First-principles data

We ran PBEsol on Rb₂NaCoH₆ [P3̄m1, trigonal] and found that its polycrystalline shear modulus in the Voigt-Reuss-Hill approximation is 9.32 GPa, its modulus of elasticity (Hill average) is 22.83 GPa, its elastic tensor component C11 is 31.15 GPa, its elastic tensor component C12 is 9.61 GPa and its elastic tensor component C13 is -1.28 GPa. We ran r2SCAN on Rb₄MoS₄ [P4̄3m, cubic] (shear strain of +3.6% between the [110] and [001] directions) and found that its net spin moment is 0.2 μB/atom. When Sc₂Pd₁₁AuIn₂ [I4/mmm, tetragonal] is calculated with PET-OMat-S (machine-learned potential), the volume per atom is 16 Å³ per atom. We ran GW (G0W0@r2SCAN) on In₃Al₂PSb₄ [C2, monoclinic] (under biaxial strain of -3% in the (001) plane) and found that its theoretical lowest direct band-gap energy E_dir is 1.446 eV. We ran r2SCAN on ScHf₂Fe₉ [R3̄m, rhombohedral] and found that its ΔEf is -0.2 eV per atom. We ran PET-MAD-S 1.6 (machine-learned potential) on SnPb4SeTe4 [I4/mmm] and found that its softest optical mode frequency at q = 0 (negative if unstable) is -90.53 cm-1. We ran SevenNet-0 (machine-learned potential) on HgCdSeTe [P3m1] and found that its ΔEf is -0.4 eV per atom. When K₂Mg₂SbBi [Pmma, orthorhombic] is calculated with HSE06, the energy difference ΔE with respect to the P4mm ordered configuration is -0.244 meV atom⁻¹. We ran r2SCAN on HfNi₂Al₅ [I4/mmm, tetragonal] ((001)-plane biaxial strain: -4.5%, cell clamped out of plane) and found that its theoretical band gap is 0.0 eV. When C₁₀H₁₈Br₂N₄S₂Sn [P1̄, triclinic] (under uniaxial strain of +2.4% in the [010] direction) is calculated with r2SCAN+D3(BJ) (remark: doubtful: the cells may differ in a second way, such as a distortion that only some of them made, so their differences needn't come from the stated change), the CBM effective mass is 2.49 m_0. We ran PBEsol on Cd₄ZnSTe₄ [Cm, monoclinic] and found that its hole effective mass (harmonic mean over directions) is 0.153 m_0. When RhPt₂Cu₄Ni [I4/mmm, tetragonal] ((001)-plane biaxial strain: -1.5%, cell clamped out of plane) is calculated with HISS+SOC, the theoretical band gap is 0.0 eV. We ran MS0 on CaNi4O8 [R-3m] and found that its largest on-site spin moment is 1.656 Bohr magnetons. When ScAl₆GaN₈ [P3m1, trigonal] (under uniaxial strain of +2.4% in the [0001] direction) is calculated with PBEsol, the strong-absorption onset (α = 10 μm⁻¹) is 3.756 eV, the optical reflectivity at a wavelength of 589 nm is 17.20 %, the refractive index n (λ = 589 nm) is 2.417, the 589 nm extinction coefficient is 0.000, the refractive index n (λ = 193 nm) is 2.786 and the 193 nm extinction coefficient is 1.341. When ZnTe [P6₃/mmc, hexagonal] is calculated with r2SCAN+D3(BJ) (remark: doubtful: it includes the strain energy of another functional's geometry), the total energy with respect to the P63mc structure (form 1) is 321.7 meV atom⁻¹. We ran GFN1-xTB (tight binding) on Pb3SeTe2 [Cmmm] (at 8 GPa) and found that its volume per atom is 23 Å³ per atom.